Q: What does a collision-limit estimate on CCSD(T)//PBE0-D3(BJ) give for the gas-phase reaction [ZnFCl]2 → 2 ZnFCl (remark: not checked against measurements)?
A: The upper-limit estimate of log10(k∞ / s⁻¹) at T = 200 °C is 1.3, the upper-limit estimate of log10(k∞ / s⁻¹) at T = 300 °C is 4.2 and the upper-limit estimate of log10(k∞ / s⁻¹) at T = 400 °C is 6.2.

Q: What does one-shot HSE06 on r2SCAN+rVV10 orbitals and geometries give for Pmn21-HfO2 (polar orthorhombic) as a freestanding (011) slab 5 cation layers thick (indexed on a 3.4 × 5.1 × 3.8 Å cell, in-plane lattice relaxed, with areas as cut, bare, faces named by its polarization as cut) (remark: not checked against measurements)?
A: The parent bulk phase energy with the monoclinic (P21/c) bulk set to zero is 136.2 meV per cation.

Q: What does transition-state theory with Eckart tunneling on ωB97M-V//ωB97X-D3(BJ) give for the gas-phase oxidative addition Rh(MeCp) + NH3 → RhH(MeCp)(NH2) (remark: this method missed its lab check on rates; needs a change of spin, so may be far slower; may be far slower at low pressure)?
A: The log10(k∞/cm³ molecule⁻¹ s⁻¹) at 100 °C on the triplet surface is -16.9, the log10(k∞/cm³ molecule⁻¹ s⁻¹) at 200 °C on the triplet surface is -16.2, the log10(k∞/cm³ molecule⁻¹ s⁻¹) at 300 °C on the triplet surface is -15.6 and the log10(k∞/cm³ molecule⁻¹ s⁻¹) at 400 °C on the triplet surface is -15.2.

Q: What does rev-vdW-DF2 give for the reaction CH2CHCH2O* + O* → CH2CHCHO* + OH* on Cu(111) (remark: not checked against measurements)?
A: The reaction energy for separately adsorbed reactants and products is -0.39 eV.

Q: What does rev-vdW-DF2 give for the reaction CCN* → C2* + N* on Ru(0001)?
A: The C-N separation at the saddle point for the dissociating bond is 1.80 angstrom, the magnitude of the imaginary vibrational wavenumber at the saddle point, slab kept rigid is 503 cm-1, the total net Bader charge of the adsorbed species in the TS geometry is -1.47 e and the zero-point vibrational energy correction to the forward reaction barrier is -0.09 eV.

Task: estimate the r2SCAN ΔSCF on r2SCAN+rVV10 geometries result for a C atom (in C2H7HfO3Zn; bonded to 3 H and C) of the adsorbed product of the step Hf-O-H* + ZnEt2 → Hf-O-ZnEt* + C2H6 (earlier: HfCl4 binds at O-H and loses Cl as HCl, then H2O replaces the grafted group's Cl with OH, releasing HCl (three times)) on SiO2(101) (α-cristobalite, single SiOH: 4.9 nm⁻²) (0.61 nm⁻² coverage) (remark: its lab check passed, but had no case like this; the product may have lower forms).
Answer: C 1s binding energy (referenced to the vacuum level of the adsorbate-free surface, calibrated to one measured line) 290.07 eV

Q: What does LAK on r2SCAN geometries give for an O atom (bonded to 2 In and 2 Zn; 3.32 Å from the defect) at an O vacancy holding one H (charge -1; as H on metal; the missing O was bonded to 2 In and 1 Ga; nearest metals Ga at 2.1 Å, Ga at 2.3 Å, In at 2.6 Å, In at 2.8 Å and In at 3.5 Å) in amorphous InGaZnO4 (remark: such values missed their lab check; a learned potential made the glass; it may ionize in a larger cell; metals trap two of the electrons, and in HSE06 such forms are almost never as stable as charge +1)?
A: The C_Q (e²qQ/h) of ¹⁷O is -1.39 MHz.

Task: estimate the r2SCAN-D4//ωB97X-D3(BJ) result for the gas-phase dissociative ionization e⁻ + SiMe3Et → SiMe3⁺ + C2H5 + 2 e⁻ (remark: not checked against measurements).
Answer: thermodynamic energy threshold E_thr at 0 K 9.70 eV